First-principles data

- Ti₂CdCaO₆ (space group R3): r²SCAN G-modulus 63 GPa, elastic modulus 167 GPa
- zinc-blende InSb: GGA-PBEsol mass density 5.67 g/cc, energy above the convex hull of competing phases -69 meV atom⁻¹, D(EF) 0.00 per eV per atom [lab value: density = 5.775 g/cm³ (cubic, 300 K)]
- Sn₄Zr₃Er₂ (space group P2₁/c), (30-2)-oriented surface: r²SCAN E_vac − EF 3.8 eV
- Ag₃Li₄ (space group Immm): r²SCAN magnetic moment 0.0 μB/atom
- UNa₂Te₂O₁₀ (space group C2/m): r2SCAN+rVV10 elastic modulus 101 GPa
- MgSbO₂Cl (space group P2₁/m): r2SCAN+rVV10 magnetic moment 0.0 μB/atom
- NdCrO4 (space group I41/amd): PBE0 mass density 5.05 g/cc, energy above the convex hull of competing phases -30 meV atom⁻¹
- YCBr (space group C2/m): rev-vdW-DF2 cell volume per atom 21 Å3/atom
- Sn₂LiP₃O₁₀ (space group P2₁/c): HSE magnetic moment 0.0 μB/atom
- FeZr₂₆P₂₇ (space group Fm-3m): r²SCAN cell volume per atom 18 Å3/atom
- Y16AgZn7S32 (space group P-43m), (111) surface: r²SCAN surface energy per unit area 0.7 J m-2
- Zr3ZnN (space group Cmcm): r²SCAN cell volume per atom 17 Å3/atom
- Ga₃ZnTi₄ (space group Fmmm), (111)-oriented surface: r²SCAN E_vac − EF 4.0 eV
- RhNbSi (space group Pnma), (001)-oriented surface: r2SCAN+rVV10 E_vac − EF 4.1 eV
- CoP3 (space group Im-3): r2SCAN+rVV10 enthalpy of formation -0.5 eV/atom [lab value: formation enthalpy = -204.7 kJ/mol (298 K, relative to white phosphorus)]
- Hg₄MgTe₅ (space group P3m1): r2SCAN+rVV10 mass density 7.05 g/cc, energy above the convex hull of competing phases 11 meV atom⁻¹, E_coh per atom 2.05 eV/atom